Simulation summary

compound  symmetry  system  theory  remark  result
cotunnite plumbous chloride  -  (001) surface plane, slab thickness = 10.0 Å  DFT-LDA  doubtful: it includes the strain energy of another functional's geometry  γ_surf 0.43 J/m²
tetragonal Na3CoO2  P42/mnm  -  DFT-LDA  doubtful: it includes the strain energy of another functional's geometry  formation enthalpy -1.16 eV/atom
SrAg3Ga2  C2/m  (110) surface, 12.4 Å film  HSE06 hybrid DFT  -  calculated bandgap energy 0.00 eV
triclinic ordered TaW2.5Mo0.5N4  P1  point defect Cl_N (site 8 of 8), on 1 of 16 sublattice sites  r2SCAN+SOC  doubtful: the cells may differ in a second way, such as a distortion that only some of them made, so their differences needn't come from the stated change  density of electronic states g(E) within roughly 0.4 eV on either side of the Fermi level 0.352 states/eV per atom
orthorhombic BaTeI  Immm  -  EV93  -  orientationally averaged electronic relative permittivity εr,∞ 4.367; static refractive index n(0) averaged over directions 2.090
cubic FrK2As  Fm-3m  point defect Cs_K, on 1 of 16 sublattice sites  DFT (PBEsol)  -  substitution energy E_sub 0.09 eV
orthorhombic Ca2Zn3  Immm  (100) surface plane, slab thickness = 4.4 Å  r2SCAN meta-GGA  doubtful  density of electronic states g(E) within roughly 0.2 eV on either side of the Fermi level 0.960 states/eV per atom
FePtNi  -  (100) thin film, approximately 8 Å thick, indexed in the ordered unit cell, with Pd on the outermost Fe sites  r2SCAN meta-GGA  -  work function Φ 5.05 eV
Ti5MoCu2  I4/mmm  (100) surface, 6.7 Å film  HSE06 hybrid DFT  -  density of electronic states g(E) within roughly 0.2 eV on either side of the Fermi level 0.799 states/eV per atom
orthorhombic Zr4Sn  Imma  -  r2SCAN+D3(BJ)  -  formation enthalpy -0.27 eV/atom
YInO3  P63cm  Li substituting for In, 1 in 6  HSE06 hybrid DFT  -  cell parameter a 6.261 angstrom; c lattice constant 12.20 angstrom; doped-site bond distance d_avg, averaged over the 5 nearest neighbours 2.128 angstrom; relative variation of the volume per atom -0.706 %
anti-ReO3 tricopper nitride  -  point defect Mg_Cu, on 1 of 24 sublattice sites  vdW-DF-C09  doubtful: it includes the strain energy of another functional's geometry  substitution energy E_sub -0.71 eV
tetragonal MnPd2Ga  I4/mmm  -  r2SCAN meta-GGA  -  density of electronic states g(E) within roughly 0.2 eV on either side of the Fermi level 0.412 states/eV per atom; average vF 5.803 10⁵ m/s; near-EF spin polarization -17.60 %; maximum local spin moment 4.141 μB
Pd3Se4  C2/m  -  r2SCAN+D3(BJ)  -  density of electronic states g(E) within roughly 0.2 eV on either side of the Fermi level 0.428 states/eV per atom
tetragonal Mg3Sc2Ru  P4/mmm  point defect Ca_Mg (next to 12 Mg), on 1 of 27 sublattice sites  HSE12s  -  density of electronic states g(E) within roughly 0.4 eV on either side of the Fermi level 0.352 states/eV per atom
tetragonal B4P3Sb  I-42m  -  HSE06 hybrid DFT  -  cell volume per atom 12.9 Å3/atom